Formula; System; Functional; Remark; Result
Zn and Ti co-doped wurtzite GaN (16.7% and 16.7% of cation sites, respectively); (0001) film at -2% biaxial strain, one quasi-random Ga32Zn8Ti8N48 cell; r2SCAN+rVV10; -; "calculated density 5.855 g cm⁻³; effective polar phonon frequency for E ⊥ c 557 cm^-1; effective polar phonon frequency along c 522 cm^-1"
gaseous SiF(OH)3; name: fluorotrihydroxysilane; binary-encounter-Bethe (BEB) theory on Hartree-Fock orbitals with an ωB97M-V threshold; not checked against measurements; "Maxwellian EII rate coefficient at kT_e = 2 eV 3.3e-17 m³/s; Maxwellian EII rate coefficient at kT_e = 3 eV 4.7e-16 m³/s; Maxwellian EII rate coefficient at kT_e = 5 eV 4.8e-15 m³/s; Maxwellian EII rate coefficient at kT_e = 10 eV 3.6e-14 m³/s"